At the DFT (PBEsol) level, A-site-ordered Mn₂NdBaO₆ shows a lattice constant a of 3.846 Å, a lattice constant c of 7.701 Å, a density of 7.107 g/cm³ and a mean distance to the nearest neighbour of 2.068 Å. According to HSE06+D3, C₂HgN₂ (I4̄2d, #122) has a lattice constant a of 9.634 Å, a lattice constant c of 8.992 Å, a density of 4.021 g/cm³ and a mean distance to the nearest neighbour of 1.332 Å. Experimentally, it has a = 9.71, c = 8.94 Å (F1_1 type) and a density of 3.996 g/cm³. At the r2SCAN meta-GGA level, GaNi₃ (I4/mmm, #139) (+0.75% uniaxial strain parallel to [110]) shows a lattice constant a of 3.659 Å, a lattice constant c of 6.619 Å, a density of 9.214 g/cm³, a mean distance to the nearest neighbour of 2.467 Å, a shortest distance from Ga to its first shell of neighbours of 2.467 Å and a longest distance from Ga to its first shell of neighbours of 2.594 Å. According to r2SCAN meta-GGA, NiCoRu₂Si₄ (Cmmm, #65) ((010) biaxial strain, ε = +1.5%) has a lattice constant a of 5.815 Å, a lattice constant b of 7.927 Å, a lattice constant c of 4.102 Å, a density of 7.590 g/cm³, a mean distance to the nearest neighbour of 2.449 Å and a shortest distance from Ni to its first shell of neighbours of 2.458 Å.